{"compound": "wurtzite GaN", "space_group": "P63mc", "system": "Fe on Ga's site next to Si on Ga's site, charge +1, spin 5/2, about C1 symmetry, nucleus: Fe with 4 N at 1.95 to 2.03 Å, part of the defect and with the most spin", "method": "PBEsol on HSE06 geometries", "remark": "transition-metal guests' couplings missed their lab check; the orbital term is left out, and may be large", "isotropic ⁵⁷Fe hyperfine coupling a [MHz]": -11.0, "axial ⁵⁷Fe hyperfine coupling b (A∥ = a + 2b) [MHz]": -0.13}
{"compound": "monoclinic Ga2O3", "system": "H–Fe complex (H_{i}–Fe_{Ga}), charge 0, spin 2, on the Ga site with 6 O at a mean 2.00 Å, about C1 symmetry, nucleus: Fe with 6 O at 1.99 to 2.30 Å, part of the defect and with the most spin", "method": "PBEsol on HSE06 geometries", "remark": "transition-metal guests' couplings missed their lab check; the orbital term is left out, and may be large", "isotropic ⁵⁷Fe hyperfine coupling a [MHz]": -16.8, "axial ⁵⁷Fe hyperfine coupling b (A∥ = a + 2b) [MHz]": 4.83}
{"compound": "zincblende SiGe", "space_group": "#216", "system": "Fe atom occupying a Si lattice site (FeSi), an ordered alloy, charge 0, spin 2, about C3v symmetry, nucleus: Fe with 4 Ge at 2.42 to 2.47 Å, part of the defect and with the most spin", "method": "r2SCAN on HSE06 geometries", "remark": "transition-metal guests' couplings missed their lab check; a mean over unlike nuclei or directions; the orbital term is left out, and may be large", "isotropic ⁵⁷Fe hyperfine coupling a [MHz]": -0.47, "axial ⁵⁷Fe hyperfine coupling b (A∥ = a + 2b) [MHz]": -0.97}
{"compound": "GaAs", "system": "Fe at an interstitial site (Fe_{i}), charge +2, spin 2, about C3v symmetry, nucleus: Fe with 4 As at 2.48 to 2.61 Å and 6 Ga at 2.86 to 3.00 Å, part of the defect and with the most spin", "method": "PBEsol on HSE06 geometries", "remark": "transition-metal guests' couplings missed their lab check; the orbital term is left out, and may be large", "isotropic ⁵⁷Fe hyperfine coupling a [MHz]": -9.15, "axial ⁵⁷Fe hyperfine coupling b (A∥ = a + 2b) [MHz]": -2.45}